{"compound": "ordered TiIn0.8Al0.2", "space_group": "P4/mmm", "system": "(101) surface, 5.8 Å film", "method": "DFT (PBEsol)", "vacuum work function [eV]": 3.76}
{"compound": "MgLaNiAl", "space_group": "Cmc21", "system": "(110) surface, 7.9 Å film", "method": "r2SCAN+rVV10", "vacuum work function [eV]": 4.11}
{"compound": "InGaAlAs3", "space_group": "C2", "method": "DFT (r2SCAN)", "lattice parameter along the a axis [angstrom]": 5.805, "b-axis length [angstrom]": 17.43, "c [angstrom]": 5.829}
{"compound": "Co5NiAgCu", "space_group": "P2", "system": "neutral Ag vacancy defect, 32-atom cell", "method": "r2SCAN+rVV10", "mean density of states in a window of roughly ±0.4 eV centred on E_F [states/eV per atom]": 0.835, "near-E_F spin polarization [%]": -68.14, "total spin moment per cell [Bohr magnetons]": 41.34, "maximum site-projected spin moment [Bohr magnetons]": 2.104}
{"compound": "cubic perovskite RbCaH3", "system": "Y substituting for Ca, 25% Y", "method": "DFT (r2SCAN)", "lattice parameter along the a axis [angstrom]": 4.498, "average of the 6 shortest interatomic distances from the doping site [angstrom]": 2.199, "ΔV_atom/V_atom [%]": -1.120}
{"compound": "HBiSe2O6", "space_group": "Cmc21", "system": "sheet, 3 layers", "method": "rVV10", "energy of cleavage [J m⁻²]": 0.23}
{"compound": "D024 TiPt3", "system": "La substituting for Ti (site 2 of 2), 1 in 8", "method": "DFT (r2SCAN)", "lattice parameter along the a axis [angstrom]": 5.605, "c [angstrom]": 9.126, "average of the 12 shortest interatomic distances from the doping site [angstrom]": 2.882, "ΔV_atom/V_atom [%]": 2.942}
{"compound": "cubic Laves phase ZrIr2", "method": "hybrid DFT (HSE06)", "remark": "doubtful: it includes the strain energy of another functional's geometry", "E_form [eV atom⁻¹]": -0.78}
{"compound": "TaWSSe3", "space_group": "P3m1", "system": "neutral Ta vacancy defect (next to 6 Se), 36-atom cell", "method": "hybrid DFT (HSE06)", "mean density of states in a window of roughly ±0.4 eV centred on E_F [states/eV per atom]": 0.260}
{"compound": "AlCl3", "system": "Sn substituting for Al in a sheet, 1 in 8", "method": "DFT (LDA)", "ionization potential [eV]": 6.14}
{"compound": "Al2Te5", "space_group": "C2/m", "method": "HSE06+D3", "average interlayer spacing [angstrom]": 6.931}
{"compound": "low-temperature orthorhombic NaCN", "space_group": "Pmmn", "system": "(001) surface, 19.4 Å film", "method": "hybrid DFT (HSE06)", "calculated band-gap energy [eV]": 6.08}
{"compound": "Mg2CdSe3", "space_group": "Cc", "system": "(010) surface, 19.0 Å film", "method": "N12-SX", "electron affinity χ [eV]": 3.46}
{"compound": "La8P3NS3", "space_group": "R-3m", "method": "PET-OMat-S (machine-learned potential)", "volume [Å^3/atom]": 27.3}
{"compound": "SrNiSi2", "space_group": "P21/m", "method": "SevenNet-0 (machine-learned potential)", "volume [Å^3/atom]": 18.5}
{"compound": "Zr5Mo", "space_group": "P4/mmm", "system": "(110) surface, 7.0 Å film", "method": "hybrid DFT (HSE06)", "mean density of states in a window of roughly ±0.2 eV centred on E_F [states/eV per atom]": 1.150}
{"compound": "AuAsO4", "space_group": "I-4", "method": "DFT (LDA)", "electron effective mass [m0]": 2.22}
{"compound": "Ba3Al2GeSi", "space_group": "Imm2", "system": "(010) surface, 12.5 Å film", "method": "hybrid DFT (HSE06)", "remark": "doubtful: it includes the strain energy of another functional's geometry", "surface formation energy [J m⁻²]": 0.78}
{"compound": "rock-salt AgBr", "space_group": "Fm-3m", "system": "(001) surface, 14.2 Å film", "method": "DFT (LDA)", "ionization potential [eV]": 5.72, "measured": "AgBr (Fm-3m): ionisation energy 6 eV (photoemission threshold)"}
{"compound": "Mg2Ga2S5", "space_group": "P-3m1", "method": "DFT (LDA)", "electron effective mass [m0]": 0.20}
{"compound": "Ag3O", "space_group": "P-31m", "system": "neutral O vacancy defect, 24-atom cell, O-rich", "method": "r2SCAN+D4", "energy of formation [eV]": 0.90}
{"compound": "Cd5BeS3Te3", "space_group": "Cm", "method": "DFT (PBEsol)", "volume [Å^3/atom]": 26.9}
{"compound": "Co2Ni7", "system": "(11-20) slab, about 8 Å thick ({211} on the underlying cubic axes), with Fe for the outermost Ni", "method": "DFT (r2SCAN)", "mean density of states in a window of roughly ±0.2 eV centred on E_F [states/eV per atom]": 0.885, "near-E_F spin polarization [%]": -70.53, "maximum site-projected spin moment [Bohr magnetons]": 3.164}
{"compound": "Ga7As5Sb2", "space_group": "P1", "method": "hybrid DFT (HSE06)", "lattice parameter along the a axis [angstrom]": 4.113, "b-axis length [angstrom]": 7.112, "c [angstrom]": 12.34}